Simulation summary

When Co4AuGa5 (P4/mmm, #123) is calculated with SevenNet-l3i5 (machine-learned potential) (remark: without LO-TO splitting), the highest Γ-point phonon frequency is 240 1/cm.

We ran r2SCAN+rVV10 on InSnCrF6 (P3, #143) (remark: doubtful; without LO-TO splitting) and found that its highest Γ-point phonon frequency is 543 1/cm.

We ran hybrid DFT (HSE06) on MgSc2Fe (P4/mmm, #123) (-1% biaxial strain in the (001) plane) (remark: without LO-TO splitting) and found that its highest Γ-point phonon frequency is 294 1/cm.

We ran PET-OMat-S (machine-learned potential) on La2Pt4Al3Si (P-4m2, #115) (remark: without LO-TO splitting) and found that its highest Γ-point phonon frequency is 332 1/cm.

We ran PET-OMAD-S (machine-learned potential) on La4AgAuGa4 (Cm, #8) (remark: without LO-TO splitting) and found that its highest Γ-point phonon frequency is 188 1/cm.

When Cu2ZnSiSe2Te2 (C2, #5) is calculated with PET-OMAD-S+D3(BJ) (machine-learned potential) (remark: without LO-TO splitting), the highest Γ-point phonon frequency is 388 1/cm.

We ran SevenNet-0 (machine-learned potential) on Mn2NiAl2B2 (Cmmm) (remark: doubtful: it relaxed to a cell whose proportions differ from the given one's by over 8%; without LO-TO splitting) and found that its highest Γ-point phonon frequency is 632 1/cm.

When Zr4Te5S (C2/m) is calculated with PET-OMAD-S (machine-learned potential) (remark: without LO-TO splitting), the highest Γ-point phonon frequency is 429 1/cm.

We ran PET-MAD-S 1.6 (machine-learned potential) on ScGaGe (Cmcm, #63) (remark: without LO-TO splitting) and found that its highest Γ-point phonon frequency is 266 1/cm.

When C7H8O2Te (P-1) (at 2 GPa) is calculated with r2SCAN+D3(BJ) (remark: without LO-TO splitting), the highest Γ-point phonon frequency is 3241 1/cm.

We ran DFT-LDA on BaSBr (C2/m, #12) (remark: without LO-TO splitting) and found that its highest Γ-point phonon frequency is 446 1/cm.

We ran hybrid DFT (HSE06) on Au7Co (Fm-3m, #225) (remark: not the ground state; without LO-TO splitting) and found that its highest Γ-point phonon frequency is 155 1/cm.

We ran PET-OMat-S (machine-learned potential) on ZrHfGa4 (P6/mmm, #191) (remark: without LO-TO splitting) and found that its highest Γ-point phonon frequency is 279 1/cm.

When Fe7Ni (Pmmm, #47) is calculated with PET-OMat-S (machine-learned potential) (remark: without LO-TO splitting), the highest Γ-point phonon frequency is 303 1/cm.

When HfFe4Co (F-43m, #216) is calculated with DFT (PBEsol) (remark: without LO-TO splitting), the highest Γ-point phonon frequency is 403 1/cm.

When Bi2Sn3As6 (R3m, #160) is calculated with MACE-MPA-0 (machine-learned potential) (remark: without LO-TO splitting), the highest Γ-point phonon frequency is 164 1/cm.